Calculated properties

compound & space group & system & functional & remark & result & expt. \\
\hline
(001)-oriented monoclinic Sc5S2 surface & C2/c & 9.3 Å thick layer & HSE & - & density of states within about 0.2 eV of the Fermi level 0.835 states/eV per atom & - \\
MgBeSi2P4 & I-4 & - & HSE & - & hole mass (harmonic mean over directions) 0.395 m_e & - \\
high-pressure clinoenstatite (MgSiO3) & - & Si-site Fe (Fe_Si), 8.33% Fe doping & HSE & - & calculated widest gap near the Fermi level 2.364 eV; calculated gap between filled and empty levels 2.364 eV; net spin moment of the cell 4 μB; largest spin moment on one atom 3.199 μB & undoped MgSiO3 (enstatite, Pbca): band gap 8.8 eV (300 K, normal-incidence specular reflectance) \\
Fe2Pd8Au & - & (001) film, about 12 Å thick (on the ordered crystal's own axes) & r²SCAN & - & magnetic moment 0.9 μB per atom & - \\
cubic Hf2Rh6C & Fm-3m & - & r2SCAN+rVV10+SOC & - & calculated band gap 0.0 eV & - \\
rhombohedral Sc2InSe & R-3m & - & GGA-PBEsol & - & bulk modulus 76 GPa & - \\
trigonal Zr8In2C3N3 & P-3m1 & neutral Zr antisite on the In site (Zr_In), 48-atom supercell, referenced to the pure elements & vdW-DF-cx & doubtful: it includes the strain energy of another functional's geometry & formation energy 1.5 eV & - \\
monoclinic V5Pd & C2/m & Pd-site Pt (Pt_Pd), 1 of 4 replaced & HSE & - & density of states within about 0.4 eV of the Fermi level 0.645 states/eV per atom & - \\
inverse spinel Co2TiO4 & Imma & - & PBEsol+DMFT & not the ground state & largest lasting moment of a d shell in the paramagnet 2.860 μB; largest instantaneous moment of a d shell 2.886 μB & - \\
tetragonal InTaO4 & I4_1md & neutral O vacancy (V_O) (next to 1 In and 2 Ta), cell size N_atoms = 24 & r²SCAN & - & onset of strong absorption (10 per μm) 2.510 eV; reflectance at 589 nm 19.43 %; refractive index at 589 nm 2.575; extinction coefficient at 589 nm 0.057; refractive index at 193 nm 2.037; extinction coefficient at 193 nm 1.478 & - \\
IrRh2CoAl4 & R-3m & (11-20) surface, 10.4 Å film & r²SCAN & - & work function 5.0 eV & - \\
hexagonal Nb2Cu3Al & P6_3/mmc & neutral Cu vacancy (V_Cu), 36-atom supercell, referenced to the pure elements & r2SCAN+D3(BJ)-ATM & doubtful: it includes the strain energy of another functional's geometry & formation energy 1.9 eV & - \\